Computed values

When the aqueous cleavage of the In-O bond of [In(OH)3-OSi(OH)3]⁻ (a cluster model of a silicate of In) by HF with H3O⁺ (3 further explicit waters, etchant at 1 mol/L, its parts already together, a path on which the metal first binds the new group) is calculated with LC-ωPBE-D3(BJ)/SMD//B3LYP-D4 (remark: this method missed its lab check; the change with temperature is unreliable; the metal has fewer neighbors than in many solids, so may react far more easily than its film; the metal may hold too few waters; ωB97M-V's barriers on metals are below measured ones; forms with a further bridge, which can be much lower, were left out), the log10 of the reaction rate per bond in 1/s from the Eyring equation at 80 °C with the preassociated etchant complex at 1 M is 8.0. We ran r2SCAN-D4/SMD//B3LYP-D4 on the aqueous cleavage of the Si-N bond of SiF3-N(SiH3)2 (a cluster model of silicon nitride) by water (helped by NH4⁺) (1 M etchant, 3 more waters treated explicitly, associative channel) (remark: this method missed its lab check; the change with temperature is unreliable; ωB97M-V's Si-N barriers are far below those from measured etch rates) and found that its log10 of the Eyring rate constant per bond (s⁻¹) at 80 °C and 1 M etchant is 5.5. We ran LC-ωPBE-D3(BJ)/SMD//B3LYP-D4 on the aqueous oxidation of the Si-Si bond of Si(OH)-Si across the dimer of a nine-atom cage cut from Si(100) and capped with H (a cluster model of silicon) by HO2⁻ (extra explicit H2O: 3, etchant: 1 mol/L, reaction type: multistep oxidation) (remark: this method missed its lab check; the change with temperature is unreliable) and found that its log10 of the Eyring rate constant per bond (s⁻¹) at 80 °C and 1 M etchant is 4.5. We ran r2SCAN-D4/SMD//B3LYP-D4 on the aqueous cleavage of the Si-Sn bond of SiF3-SnH3 (a cluster model of SiGeSn) by HF (3 further explicit waters, etchant at 1 mol/L, associative path) (remark: this method missed its lab check; the change with temperature is unreliable) and found that its log10 of the Eyring rate constant per bond (s⁻¹) at 80 °C and 1 M etchant is 4.9. We ran r2SCAN-D4/SMD//B3LYP-D4 on the aqueous cleavage of the Si-Si bond of Si(SiH3)3-SiH3 (a cluster model of silicon) by HF (3 further explicit waters, etchant at 1 mol/L, associative path) (remark: this method missed its lab check; the change with temperature is unreliable) and found that its log10 of the Eyring rate constant per bond (s⁻¹) at 80 °C and 1 M etchant is -10.2. We ran PBE0-D3(BJ)/SMD//B3LYP-D4 on the cleavage of the Si–O bond by aqueous OH⁻ in the Si(OH)₂F-OSi(OH)₃ cluster model of SiO₂ (1 further explicit water, etchant at 1 mol/L, associative path) (remark: this method missed its lab check; the change with temperature is unreliable; with so few waters the separated reactants lie too high, so the etchant seems too reactive) and found that its log10 of the Eyring rate constant per bond (s⁻¹) at 80 °C and 1 M etchant is 6.1. When water attack facilitated by H₃PO₄(aq) on the SiN_x model cluster Si(NH₂)₃-NHSi(OH)₃ with rupture of the Si–N bond (1 M etchant, 3 more waters treated explicitly, associative channel) is calculated with PBE0-D3(BJ)/SMD//B3LYP-D4 (remark: this method missed its lab check; the change with temperature is unreliable; probably overstates the barrier, as another protonated group would leave first; another path, with a much lower barrier, may be taken instead; ωB97M-V's Si-N barriers are far below those from measured etch rates), the log10 of the Eyring rate constant per bond (s⁻¹) at 80 °C and 1 M etchant is 0.6 and the log10 of the Eyring rate constant per bond (s⁻¹) at 160 °C and 1 M etchant is 3.1. We ran ωB97M-V/C-PCM//B3LYP-D4 on the aqueous cleavage of the Ga-O bond of Ga(OH)2(H2O)-OZn(OH)(H2O)2 (a cluster model of an oxide of In, Ga, Zn or Sn, such as IGZO or ITO) by OH⁻ (3 more waters included explicitly, 1 mol dm⁻³ etchant, proceeds by hydrolysis) (remark: this method missed its lab check; the change with temperature is unreliable; the metal has fewer neighbors than in many solids, so may react far more easily than its film; the metal may hold too few waters; ωB97M-V's barriers on metals are below measured ones; forms with a further bridge, which can be much lower, were left out) and found that its log10 of the Eyring rate constant per bond (s⁻¹) at 80 °C and 1 M etchant is 6.9.